Computed values

| crystal | space group | system | functional | remark | E_form [eV] |
|---|---|---|---|---|---|
| CrGa4 | Im-3m, no. 229 | V_{Cr}^× center, 25-atom cell, Ga-rich | DFT-r2SCAN | - | 2.8 |
| W2MoS5Te | P3m1, no. 156 | V_{S}^× center (site 3 of 5), 36-atom cell, from the pure elements | r2SCAN+D3(BJ) | - | 3.8 |
| Ni4Zn | R-3m | neutral Zn vacancy, 35-atom cell, Ni-rich | PET-OMat-S (machine-learned potential) | - | 0.6 |
| InMnTiS3 | Cmcm, no. 63 | In_{i}^× center, 36-atom cell, from the pure elements | DFT-r2SCAN | not the ground state; doubtful: it includes the strain energy of another functional's geometry | 3.8 |
| TiCl3 | C2/c | neutral Cl vacancy (site 1 of 3), 32-atom cell, Ti-rich | HSE06+D3(BJ) | doubtful: it includes the strain energy of another functional's geometry | 0.6 |
| Ti5Ru4Al | P4/mmm | neutral Al vacancy, 40-atom cell, from the pure elements | DFT-HSE06 | doubtful: it includes the strain energy of another functional's geometry | 1.7 |
| Ti3CrCN3 | R3m, no. 160 | V_{N}^× center (site 2 of 3), 32-atom cell, from the pure elements | DFT-HSE06 | doubtful: it includes the strain energy of another functional's geometry | 2.5 |
| Ba2Ag3In4Ga | P-4m2, no. 115 | V_{Ag}^× center (4-fold site), 30-atom cell, from the pure elements | PET-MAD-S 1.6 (machine-learned potential) | - | 0.4 |
| Zr2O | P-31m | neutral H interstitial, 27-atom cell, Zr-rich | DFT-r2SCAN | - | -0.7 |
| Zr2Cu2P3 | P-1, no. 2 | P_{Cu}^× center (4-fold site), 28-atom cell, from the pure elements | DFT (LDA) | doubtful: it includes the strain energy of another functional's geometry | 1.6 |
| Si11C | P-4m2 | neutral Si vacancy (site 4 of 6), 48-atom cell, Si-rich | AM05 | doubtful: it includes the strain energy of another functional's geometry | 3.0 |
| NiAuAgIn2 | P3m1, no. 156 | Ag_{i}^× center, 30-atom cell, from the pure elements | r2SCAN+SOC | doubtful: it includes the strain energy of another functional's geometry | 0.7 |